Simulation summary

N2O* → NO* + N* on Mo(110) already carrying 2.7 × 10¹⁴ CH2CHCH2/cm², in-plane cell area 1.12 nm²
functional: optB88-vdW//rev-vdW-DF2
remark: not checked against measurements; an adsorbed state may be short-lived; it may split as it lands
reaction energy (each species adsorbed separately): -1.83 eV

reaction Ir(MeCp)(cod)* → Ir(MeCp)* + cod* on Ir(100), cod: 1,5-cyclooctadiene
functional: r²SCAN+rVV10//rev-vdW-DF2
remark: this method puts whole depositions too far uphill
reaction energy (each species adsorbed separately): -3.88 eV

reaction Hf(CH3O)(MeCp)2(CH3)(NH)* + H* → Hf(CH3O)(MeCp)2(NH)* + CH4* on Hf/N-terminated HfN(100)
functional: optB88-vdW//rev-vdW-DF2
remark: this method puts whole depositions too far uphill
reaction energy (each species adsorbed separately): -0.63 eV

NiSi(010) surface step SiH2F(ad) → SiH2(ad) + F(ad) (Ni/Si-terminated, cell edges b < a < c)
functional: r²SCAN+rVV10//rev-vdW-DF2
remark: not checked against measurements; a bond is so stretched that an adsorbate may be little more than its pieces
reaction energy (each species adsorbed separately): -0.68 eV

the reaction Ti(N(CH3)2)3(Cp)* → Ti(N(CH3)2)2(Cp)* + N(CH3)2* on N/Ti-terminated TiN(100)
functional: r²SCAN+rVV10//rev-vdW-DF2
remark: this method puts whole depositions too far uphill
reaction energy (each species adsorbed separately): -1.25 eV

AlN(0001)-2x2 (N adatoms, otherwise H-covered), reaction OH* + H* → H2O(g) (recombinative desorption) at an adatom and the nearest rest atom (N-H and Al-OH), A = 1.00 nm² per surface cell
functional: RPBE//r²SCAN+rVV10
remark: not checked against measurements; other bonds change too
reaction energy (to the separated products): 3.64 eV
reaction energy (to the adsorbed products, before desorption): 1.65 eV
desorption energy of the gaseous product: 1.99 eV

the reaction cyclo[C(CH)CHCHCHCH]* → cyclo[C(C)CHCHCHCH]* + H* on Si-terminated HfSi(210) (axes b < c < a)
functional: r²SCAN+rVV10//rev-vdW-DF2
remark: not checked against measurements
reaction energy (each species adsorbed separately): 0.26 eV

Ga2O3 with an amorphous structure, reaction Ga-O + H2 → Ga-H + H-O of one molecule with one Ga-O bond, single typical site: bond length 1.92 Å, Ga under attack with 5 O neighbors, departing O with 3 Ga neighbors and angles to the bond of 113° and 115°
functional: rev-vdW-DF2 on r²SCAN+rVV10 geometries
remark: the same calculation in r2SCAN+rVV10 missed its lab check on reaction energies; a learned potential made the glass; other bonds change too; the search is unsure in glasses with a metal; reducing the cations instead may be far more favourable
reaction energy (from the free gas and the empty glass, negative if favourable): 1.08 eV

La2Si2O7 with an amorphous structure, reaction La-O + HCl → La-Cl + H-O of one molecule with one La-O bond, one bond selected for low product energy, r = 2.16 Å, CN(attacked La) = 6 O, CN(leaving O) = 3 La, angles to the bond at the leaving atom 127° and 138°
functional: rev-vdW-DF2 on r²SCAN+rVV10 geometries
remark: the same calculation in r2SCAN+rVV10 missed its lab check on reaction energies; a learned potential made the glass; other bonds change too; the search is unsure in glasses with a metal; the molecule falls apart with no barrier; the attacked bond doesn't fully break
reaction energy (from the free gas and the empty glass, negative if favourable): -1.70 eV

hydroxylated rutile SnO2(110) with 4.7 terminal OH and 4.7 bridging OH per nm², reaction O-H* + O-SnBr3* → (O)2SnBr2* + HBr (later ligand exchange; following O-H* + SnBr4 → O-SnBr3* + HBr; the grafted Sn is bonded to one O and one OH of the surface), A = 1.29 nm² per surface cell
functional: HSE06-D3(BJ)//r²SCAN+rVV10
remark: not checked against measurements; sensitive to the slab's thickness
reaction energy (to the separated products): 1.48 eV
reaction energy (to the adsorbed products, before desorption): 1.15 eV
desorption energy of the gaseous product: 0.34 eV

ZnSnO3 with an amorphous structure, reaction Sn-O + H2 → Sn-H + H-O of one molecule with one Sn-O bond, reaction at Sn in 6-fold O coordination, cleaving a representative 2.09 Å bond to O that is linked to 2 Sn and 1 Zn at 98° and 108° to the cleaved bond
functional: r²SCAN on r²SCAN+rVV10 geometries
remark: the same calculation in r2SCAN+rVV10 missed its lab check on reaction energies; a learned potential made the glass; other bonds change too; the search is unsure in glasses with a metal; reducing the cations instead may be far more favourable
reaction energy (from the free gas and the empty glass, negative if favourable): 1.83 eV

the reaction CH2N* → HCN* + H* on Si-terminated Mo3Si(110) precovered with 17.7 Si per nm², 1.35 nm² cell
functional: optB88-vdW//rev-vdW-DF2
remark: not checked against measurements; the surface itself rearranges; the layer rearranges into a higher form than its reference, and a lower one may exist; the layer rearranges into a lower form than its reference; the search may have missed a lower arrangement of the layer
reaction energy (each species adsorbed separately): 0.48 eV

surface reaction SiF3I_ads → SiF2I_ads + F_ads on tetragonal MoSi2(110) terminated by both Mo and Si atoms
functional: optB88-vdW//rev-vdW-DF2
remark: not checked against measurements
reaction energy (each species adsorbed separately): -0.95 eV

surface-fluorinated α-Al2O3(0001), 15.3 F nm⁻², ligand transfer F* + SiH2Cl2 → Cl* + SiH2FCl, which hands Cl to a top Al atom (originally bonded to 3 O and 3 F), surface area of 1.37 nm² per cell
functional: ωB97M-V//r²SCAN+rVV10
remark: not checked against measurements; a surface atom is also pulled from its site
reaction energy (from the separated reactants to the adsorbed products, before desorption): 1.69 eV

reaction Si2H6* → 2 SiH3* on Si-terminated PtSi(011) (axes b < a < c) precovered with 15.8 Si per nm², in-plane cell area 1.58 nm²
functional: optB88-vdW//rev-vdW-DF2
remark: not checked against measurements; the surface itself rearranges; the layer rearranges into a lower form than its reference; the search may have missed a lower arrangement of the layer
reaction energy (each species adsorbed separately): -1.67 eV

Ti(CH3)Cl3* → Ti(CH2)Cl3* + H* on the Si/Ti-terminated C54-TiSi2(131) surface (lattice parameters a < b < c)
functional: optB88-vdW//rev-vdW-DF2
remark: this method puts whole depositions too far uphill
reaction energy (each species adsorbed separately): -0.21 eV

amorphous SiO2 with a surface OH concentration of 4.1 × 10¹⁴ cm⁻², etch step (*O)2SiF2 + HCl(g) + NH3(g) → (*O)SiClF2 + *OH + NH3(g) (HCl breaking the Si-O back bond, with NH3 as the proton's relay; once the site has reacted with 1 HF), at the silicon atom that originally has 1.57 and 1.58 Å Si-F bonds and 1.60 and 1.61 Å Si-O bonds, losing the 1.61 Å bond, 1.45 nm² per cell
functional: HSE06-D3(BJ)//r²SCAN+rVV10
remark: not checked against measurements; one patch of a glass that a learned potential made; one site of one small amorphous model; the product is barely a minimum; the surface is metastable, as it has a lower form
reaction energy (from the separated reactants to the adsorbed products, before desorption): -0.67 eV
desorption energy of the gaseous product: 0.60 eV

decomposition of SiHCl3* to SiHCl2* + Cl* over silicon-terminated NbSi2(10-12) with preadsorbed fluorine (16.3 atoms/nm²), in-plane cell area 1.53 nm²
functional: RPBE//rev-vdW-DF2
remark: not checked against measurements; the surface itself rearranges; the layer rearranges into a higher form than its reference, and a lower one may exist; an adsorbed state may be short-lived; the layer has a lower arrangement that the search missed; may include a further rebuilding of the surface
reaction energy (each species adsorbed separately): 2.40 eV

otherwise hydrogen-terminated Ge(001) 2x1 surface, reaction Br* + H* → HBr(g) (recombinative desorption) at the two atoms of one dimer (Ge-Br and Sn-H), A = 2.56 nm² per surface cell
functional: HSE06-D3(BJ)//r²SCAN+rVV10 with a ωB97M-V cluster correction
remark: not checked against measurements
reaction energy (to the separated products): 2.01 eV
reaction energy (to the adsorbed products, before desorption): 1.65 eV
desorption energy of the gaseous product: 0.36 eV

bare β-Si3N4(0001), reaction SiH2(NEt2)2 → SiH2(NEt2)* + NEt2* (dissociative adsorption), in-plane supercell area of 1.50 nm²
functional: r²SCAN+rVV10
remark: not checked against measurements; other bonds change too
reaction energy (from the separated reactants to the product): -5.58 eV

Ge(110) terminated with one F per outermost Ge atom, etch step (*Ge)(*GeF)GeF2 + H(g) → (*Ge)GeHF2 + *GeF• (H• breaking the Ge-Ge chain bond; once the site has reacted with 1 F2), surface area of 1.36 nm² per cell
functional: rev-vdW-DF2//r²SCAN+rVV10
remark: not checked against measurements
reaction energy (from the separated reactants to the product): -1.60 eV
reaction energy (from the separated reactants to the product, at the best site found): -1.76 eV

Cl-terminated Si0.5Ge0.5(100)-(2×1) with one Cl per dimer atom, etch step (*Ge)SiCl3 + *Ge-Cl → *Ge + *Ge + SiCl4(g) (SiCl4 leaving, with a neighbour's Cl; once the site has reacted with 2 Cl2), at the Si that starts bonded to Cl at 2.07, Cl at 2.07, Cl at 2.08, Cl at 2.68 and Ge at 2.55 Å, whose 2.55 Å bond breaks, 1.22 nm² cell
functional: r²SCAN+rVV10
remark: not checked against measurements; includes the strain of a crowded layer; may include the relief of strain in an etched pit; one random arrangement of the alloy
reaction energy (to the adsorbed products, before desorption): -1.86 eV

SiH2I2(ads) → SiH2I(ads) + I(ads) over I-precovered (5.1 per nm²) Ru/Si-terminated RuSi(110) of the CsCl type, in-plane cell area 0.97 nm²
functional: RPBE//rev-vdW-DF2
remark: not checked against measurements
reaction energy (each species adsorbed separately): -0.04 eV

InGaZnO4 with an amorphous structure, reaction In-O + HF → In-F + H-O of one molecule with one In-O bond, one scissile bond of 2.2 Å picked for a low-energy TS, attacked In centre bearing 5 O, departing O bearing 2 Zn and 2 In at 103°, 104° and 105° to the scissile bond
functional: r²SCAN on r²SCAN+rVV10 geometries
remark: the same calculation in r2SCAN+rVV10 missed its lab check on reaction energies; a learned potential made the glass; other bonds change too; the search is unsure in glasses with a metal; the molecule falls apart with no barrier; includes a lasting rearrangement of the glass
reaction energy (from the free gas and the empty glass, negative if favourable): -0.96 eV

reaction AlClI2* → AlI2* + Cl* on Al-terminated D023-ZrAl3(110)
functional: RPBE//rev-vdW-DF2
remark: this method puts whole depositions too far uphill
reaction energy (each species adsorbed separately): -0.17 eV

the reaction (Cp)* → cyclo[CCHCHCHCH]* + H* on Al-terminated RuAl(100) precovered with 3.7 I per nm², 1.07 nm² cell
functional: rev-vdW-DF2
remark: not checked against measurements
reaction energy (each species adsorbed separately): 0.60 eV

reaction of adsorbed cyclo[CCCH2CHCCHCHCH] with adsorbed O to adsorbed cyclo[CCCHCHCCHCHCH] and OH on Rh(100)
functional: rev-vdW-DF2
remark: not checked against measurements
reaction energy (each species adsorbed separately): 0.06 eV

CN* → C* + N* on Pt(111)
functional: r²SCAN+rVV10//rev-vdW-DF2
remark: not checked against measurements
reaction energy (each species adsorbed separately): -0.35 eV

clean hexagonal La2O3(0001), etch step *La + *OH + HBr(g) → *La-Br + H2O(g) (HBr turning OH into H2O; once the site has reacted with 1 HBr), simulation cell of 1.20 nm²
functional: RPBE//r²SCAN+rVV10
remark: not checked against measurements; other bonds change too
reaction energy (from the separated reactants to the separated products, at the best site found): -0.43 eV

decomposition of surface-bound SiI2N(CH3)2 to surface-bound N(CH3)2 and SiI2 on silicon-terminated Mo5Si3(110)
functional: optB88-vdW//rev-vdW-DF2
remark: not checked against measurements
reaction energy (each species adsorbed separately): -0.69 eV

the reaction AlH(CH3)2* → AlH(CH3)* + CH3* on Al/Rh-terminated RhAl(110) precovered with 7.9 CH3 per nm², 1.01 nm² cell
functional: optB88-vdW//rev-vdW-DF2
remark: this method puts whole depositions too far uphill; the surface itself rearranges; the layer rearranges into a higher form than its reference, and a lower one may exist
reaction energy (each species adsorbed separately): 0.53 eV

pristine SrO-terminated (001) facet of SrTiO3 in its tetragonal phase, etch step SOCl2(g) → Cl (on 4 Sr) + SOCl (on 1 O and 3 Sr), with the surface's Ti-O, Sr-O, Sr-O and Sr-O parted (SOCl2 breaking its S-Cl bond), surface area of 1.21 nm² per cell
functional: r²SCAN+rVV10
remark: not checked against measurements
reaction energy (from the separated reactants to the product): -5.02 eV